rhombohedral Ta₂Si₄C₅ [R3̄m], at 4.5 GPa
functional: rVV10
volume: 11.3 Å³/atom